First-principles data

When the F<sub>O</sub>–Zr<sub>Hf</sub> pair in HfO<sub>2</sub> (hafnium(IV) oxide) in Pca2<sub>1</sub>, no. 29 (charge 0, spin 1/2, on the O site with 3 Hf at a mean 2.10 Å, about C1 symmetry, nucleus: Hf with 7 O at 2.06 to 2.25 Å, 3.22 Å from the atom with the most spin) is calculated with HSE06 (remark: hardly checked against measurements for such a metal; the electron may be partly the host's own; the isotropic part lacks core polarization), the smallest-magnitude principal value of the ¹⁷⁷Hf hyperfine tensor is -3.46 MHz, the intermediate-magnitude principal value of the ¹⁷⁷Hf hyperfine tensor is -12.0 MHz and the largest-magnitude principal value of the ¹⁷⁷Hf hyperfine tensor is -14.6 MHz.

When the Ga<sub>Hf</sub>–V<sub>O</sub> pair in HfZrO<sub>4</sub> (hafnium zirconate) in Pc, no. 7 (polar orthorhombic phase, Hf and Zr in alternate (001) planes, charge +2, spin 1/2, on the O site with 2 Hf and 1 Zr at a mean 2.11 Å, about C1 symmetry, nucleus: Hf with 7 O at 2.01 to 2.41 Å, 2.41 Å from the atom with the most spin) is calculated with HSE06 (remark: the isotropic part lacks core polarization), the smallest-magnitude principal value of the ¹⁷⁷Hf hyperfine tensor is -8.31 MHz, the intermediate-magnitude principal value of the ¹⁷⁷Hf hyperfine tensor is -8.77 MHz and the largest-magnitude principal value of the ¹⁷⁷Hf hyperfine tensor is -10.5 MHz.